Simulation summary

Task: estimate the r²SCAN result for tetragonal YMg4Au2 (P4_2/mnm).
Answer: partial DOS of Y 4d states at E_F per eV and Y atom 1.51 and partial DOS of Au 5d states at E_F per eV and Au atom 0.056

Task: estimate the r²SCAN result for trigonal Sc3CoRh2 (P-3m1).
Answer: partial DOS of Sc 3d states at E_F per eV and Sc atom 0.22, partial DOS of Co 3d states at E_F per eV and Co atom 0.14 and partial DOS of Rh 4d states at E_F per eV and Rh atom 0.16

Q: What does r²SCAN give for trigonal Hf10AuSn7 (P-31m)?
A: The partial DOS of Hf 5d states at E_F per eV and Hf atom is 0.80, the partial DOS of Au 5d states at E_F per eV and Au atom is 0.10, the partial DOS of Sn 5s states at E_F per eV and Sn atom is 0.012 and the partial DOS of Sn 5p states at E_F per eV and Sn atom is 0.12.

Q: What does r²SCAN give for cubic U4Ru7Ge6 (Im-3m)?
A: The partial DOS of U 6d states at E_F per eV and U atom is 0.50, the partial DOS of U 5f states at E_F per eV and U atom is 2.62, the partial DOS of Ru 4d states at E_F per eV and Ru atom is 0.60, the partial DOS of Ge 4s states at E_F per eV and Ge atom is 0.015 and the partial DOS of Ge 4p states at E_F per eV and Ge atom is 0.25.